Calculated properties

crystal	space group	system	functional	remark	result
ordered LaAs0.5Sb0.5	P63/mmc, No. 194	(11-20) slab, 6.6 Å thin film	hybrid DFT (HSE06)	-	calculated minimum direct band gap 0.467 eV
Ir4 Mg1 Sc5	P4/mmm, No. 123	-	DFT (r2SCAN)	-	electronic density of states near the Fermi level (within about 0.2 eV) 0.298 states/eV per atom
Co2 Pd1 Sc3	P4/mmm, No. 123	Al incorporated on the Co sublattice, 1 out of 8	DFT (r2SCAN)	-	electronic density of states near the Fermi level (within about 0.4 eV) 0.436 states/eV per atom; spin polarisation of the electronic states near the Fermi level 29.18 %; maximum local spin moment 1.377 Bohr magnetons
Hf1 Nb3 O6	R-3, No. 148	As incorporated on the O sublattice (3-fold site), 1 out of 24	DD-r2SCANH	doubtful	calculated largest eigenvalue gap in the neighborhood of the Fermi level 1.260 eV
ordered In0.6Ga0.4P	C2, No. 5	As incorporated on the P sublattice (site 1 of 3), 1 out of 15	DFT (PBEsol)	-	calculated largest eigenvalue gap in the neighborhood of the Fermi level 0.894 eV; calculated HOMO-LUMO energy gap ΔEHL 0.894 eV
Au1 Pd2 Zr2	Cmcm, No. 63	-	PET-OMat-S (machine-learned potential)	-	cell volume per atom 18.6 Å^3/atom
Cs1 H6 K1 Si1	F-43m, No. 216	neutral H interstitial, 72-atom simulation cell	MS1	-	total spin magnetic moment of the cell 1 Bohr magnetons; maximum local spin moment 0.105 Bohr magnetons
β-Sr2SiO4	P21/c	Ba substituting for Sr (8-fold site), 1 in 8	DFT (PBEsol)	-	ΔE_sub 0.36 eV